Calculated properties

Compound; Space group; System; Theory; Remark; Result
a-InGaO (In:Ga = 3:1); -; "In atom (bonded to 6 O; 3.24 Å from the defect) at interstitial H (charge -1; as H on metal; nearest metals In at 1.9 Å, In at 2.0 Å, Ga at 2.7 Å, In at 3.2 Å and In at 3.2 Å)"; LAK on r2SCAN geometries; "such values missed their lab check, which had only other elements; a learned potential made the glass; usually not the lowest form at this charge; includes a lasting rearrangement of the glass"; indium-115 quadrupolar coupling C_Q -93 MHz
a-InGaO (In:Ga = 1:1); -; "Ga atom (bonded to 5 O; 3.74 Å from the defect) at an O vacancy (charge +2; the missing O was bonded to 3 Ga; nearest metals Ga at 2.0 Å, Ga at 2.2 Å, Ga at 2.3 Å, Ga at 3.2 Å and In at 3.5 Å)"; HSE06 on r2SCAN geometries; "such values missed their lab check; a learned potential made the glass; the sign means little, as η is near 1"; ⁷¹Ga QCC (C_Q) 21.3 MHz
cubic GaAs; -; Ga antisite on the As site, net spin 1 μB at charge -1 and 0 μB at charge -2; DD-r2SCAN; such values missed their lab check; "ΔE_rel at q = -1, initial geometry q = -2 0.18 eV; S (q = -1, from the q = -2 geometry) 11; ħω_eff, charge state q = -1, along the -1/-2 configuration coordinate 16 meV; ΔE_rel at q = -2, initial geometry q = -1 0.24 eV; S (q = -2, from the q = -1 geometry) 12; ħω_eff, charge state q = -2, along the -1/-2 configuration coordinate 20 meV"
amorphous In-Ga-Zn oxide (In:Ga:Zn = 1:3:2); -; "O atom (bonded to 1 In, 1 Ga and 2 Zn; 3.93 Å from the defect) at interstitial H (charge +1; as a hydroxyl; nearest metals Ga at 2.3 Å, Zn at 2.4 Å, Zn at 2.4 Å, Ga at 2.7 Å and Zn at 2.7 Å)"; r2SCAN; "not checked against measurements; a learned potential made the glass; without the cell's charged background, about 0.2 eV higher per unit of positive charge; with the core hole its sign may differ"; "O 1s BE shift (initial state only) vs. mean O BE of the defect-free film 0.26 eV; defect-induced initial-state shift in the O 1s binding energy of the same atom -0.17 eV"
rhombohedral LaAlO3; R-3c; interstitial As, in the lowest form on its migration path; r2SCAN; "rough, as the host's stress is far from linear; not checked against measurements"; "P_min (q = +3, EF at VBM), lowest principal value of the elastic dipole tensor Pij (P > 0 for expansion) 23.4 eV; middle eigenvalue of the elastic dipole tensor, charge state +3, EF at the valence band maximum (positive for lattice expansion) 24.3 eV; maximum eigenvalue of the elastic dipole tensor Pij for q = +3 and EF = E_VBM (positive = expansive) 50.5 eV"
Si; Fd-3m; Sn at an Si lattice site, negative Frank partial (vacancy type),, Burgers vector 1/3⟨111⟩, line along ⟨110⟩, fault plane (111), core structure: 5/7 ring, with every atom fourfold, one defect per 15.4 Å of line; HSE06 on r2SCAN geometries; the same calculation in r2SCAN missed its lab check; "binding energy to the dislocation (positive = attractive) at a Fermi level 0.17 eV above the VBM 0.70 eV; binding energy to the dislocation (positive = attractive) at a Fermi level 0.92 eV above the VBM 0.70 eV"
amorphous-phase Ga2O3; -; O atom (bonded to 3 Ga at 1.85 to 1.92 Å) (the lower in coupling of 2 such), defect-free, quenched sample 6; HSE06 on r2SCAN geometries; "such values missed their lab check; a learned potential made the glass"; electric quadrupole coupling constant C_Q of the O-17 nucleus 5.66 MHz
surface reaction C5H4(C2H5)* + O* → cyclo[C(CHCH3)CHCHCHCH]* + OH* on the (100) facet of Rh; -; -; RPBE//rev-vdW-DF2; a lower path, on which other bonds change too, may exist; Ea relative to separately adsorbed reactants 0.86 eV
zircon-type HfSiO4; -; Si antisite on the Hf site next to B incorporated on the Si sublattice, charge -1, Cs symmetry, local vibrational mode: the 2nd highest of 3, mainly a stretch of O-B, in a phonon gap; r2SCAN; its lab check passed, but had no case like this; "ω_harm 832 1/cm; harmonic frequency calculated in the 96-atom host supercell with one k-point 826 1/cm; harmonic LVM frequency for ¹⁰B instead of ¹¹B at the defect B site 843 1/cm"
isolated Ni adatom on monolayer MoS2 under 3% biaxial tensile strain; -; -; HSE06//r2SCAN+rVV10; the same calculation in r2SCAN+rVV10 missed its lab check on barriers; hopping barrier along the easiest diffusion direction 0.696 eV
H-passivated Ge(110); -; reaction H* + H* → H2(g) (recombinative desorption) at two top atoms that face each other across a trough (Ge-H and Sn-H), 1.36 nm² cell; rev-vdW-DF2//r2SCAN+rVV10; r2SCAN+rVV10 missed its lab check on barriers; "activation energy Ea 0.93 eV; backward barrier from the adsorbed products 0.11 eV; overall kinetic barrier for reaction and desorption (largest cumulative climb between any state and a later one) 0.93 eV"
cluster of 2 Au atoms on Mo(110) precovered with 0.5 ML of O at threefold sites in a (2×1) pattern; -; lowest form found, unreacted with the surface; r2SCAN+rVV10; this method missed its lab check; "Eb = [n E_adatom/slab − E_cluster/slab − (n − 1) E_slab]/n 0.10 eV; detachment energy of one atom to an isolated adatom 0.20 eV; energy per atom relative to the bulk metal 0.39 eV; per-atom atomization energy of the supported cluster, to free atoms and the bare surface 3.43 eV"
interstitial Ta solute atom in hydrogenated amorphous silicon carbonitride SiCN:H (39% H); -; charge +2, mean over cells' lowest sites; r2SCAN; "this method missed its lab check; the glass is a bond-switching model"; d_min(Ta–X), X = any neighbouring atom 1.85 Å
bond scission in CH3CH2CH2CH3* yielding CH3CH2CH2CH2* + H* on Si-terminated TiSi(210) (axes chosen so that b < c < a); -; -; optB88-vdW//rev-vdW-DF2; not checked against measurements; ΔE_rxn (species adsorbed separately) 0.46 eV
HfZrO4; Pc; H at an interstitial site next to La incorporated on the Zr sublattice, polar orthorhombic phase, Hf and Zr in alternate (001) planes, charge -2, C1 symmetry, local vibrational mode: the 3rd highest of 3; HSE06 at r2SCAN's lattice; -; harmonic frequency calculated in the 96-atom host supercell with one k-point 1143 1/cm
corundum (Al2O3); -; Cu at an interstitial site, net spin 1 μB at charge 0 and 0 μB at charge -1, in a metastable form at charge -1; DD-r2SCAN; "one charge is never the lowest (negative U); such values missed their lab check"; "vertical optical ionization energy, electron to the conduction band, initial charge state -1 3.23 eV; vertical PL energy, valence band hole captured by the defect at q = -1 6.92 eV"
Ge4Se3S; P-1; N incorporated on the S sublattice, an ordered alloy, with the pure elements as reservoirs; rev-vdW-DF2 with HSE06 band edges; not checked against measurements; "formation energy with the Fermi level at midgap 1.60 eV; defect charge state q (EF at midgap) -1 e"
otherwise clean Si(001)-2×1, with its top layer of Ge; -; "reaction SiHCl* → SiCl* + H* (decomposition of an adsorbed fragment; the group's H moves to a surface Ge atom that is bonded to its site) bridging neighbouring atoms of two dimers in one row (Ge and Ge), 2.36 nm² cell"; transition-state theory on r2SCAN+rVV10; "this method missed its lab check on barriers; the reference surface relaxed to a lower form"; "log10[k(400 °C)/s⁻¹] 6.3; log10[k(600 °C)/s⁻¹] 8.0; log10[k(800 °C)/s⁻¹] 9.0; log10[k(1000 °C)/s⁻¹] 9.7"
β-Si3N4; P63/m; Rh on Si's site, charge -2, spin 3/2, about Cs symmetry; HSE06; -; "total nitrogen spin population 0.74 electrons; total rhodium spin population 2.10 electrons; total silicon spin population 0.16 electrons"
amorphous SiO2 (4.1 OH/nm²); -; etch step (*O)2Si(OH)2 + HF(g) + NH3(g) → (*O)SiF(OH)2 + *OH + NH3(g) (HF breaking the Si-O back bond, with NH3 as the proton's relay), at a site where one Si atom starts bonded to O at 1.60, O at 1.63, O at 1.64, O at 1.64 Å, 1.45 nm² cell; RPBE//r2SCAN+rVV10; "not checked against measurements; a better way to the gas may need less; one patch of a glass that a learned potential made; one site of one small amorphous model; the surface is metastable, as it has a lower form"; reaction energy of the product desorption step 0.32 eV
(110) face of rutile TiO2 without adsorbates; -; reaction Ti* + GeCl4(g) → [1 Ge in Ti's place]* + TiCl4(g) at a top Ti atom (originally bonded to 5 O), 1.15 nm² cell; ωB97M-V//r2SCAN+rVV10; "not checked against measurements; sensitive to the slab's thickness"; reaction energy of the conversion 1.14 eV
gaseous NbC13H31O5 in the saturated vapor over solid Nb2(OiPr)8(OMe)2; -; molecular crystal, space group P-1, 1 formula unit per primitive cell, hypothetical packing copied from the Ta analogue; r2SCAN+rVV10//rev-vdW-DF2; "the same calculation in rev-vdW-DF2 missed its lab check on differences between like compounds; melting and decomposition are ignored; a very soft mode may overstate the entropy and pressure"; mole fraction at T(P_vap = 1 Torr) 0.98
gaseous InCl(NH2)2; -; name: diamidochloroindium; G0W0@ωB97X-D3(BJ)//ωB97X-D3(BJ); not checked against measurements; "IE of occupied level 8, numbered from the top with degenerate levels merged 16.4 eV; IE of occupied level 9, numbered from the top with degenerate levels merged 23.7 eV; IE of occupied level 10, numbered from the top with degenerate levels merged 24.5 eV; IE of occupied level 11, numbered from the top with degenerate levels merged 25.1 eV; IE of occupied level 12, numbered from the top with degenerate levels merged 25.3 eV; IE of occupied level 13, numbered from the top with degenerate levels merged 26.7 eV"
uncovered (110) face of tantalum; -; "B atom (in BH2; bonded to 2 H, and to 4 Ta of the surface) of the adsorbed product of the step BH3 → BH2* + H*, coverage 0.81 per nm²"; r2SCAN ΔSCF on r2SCAN+rVV10 geometries; "its lab check passed, but had no case like this; the product may have lower forms"; B 1s core-level binding energy (CLBE, Fermi-level reference, aligned to one measured peak) 187.62 eV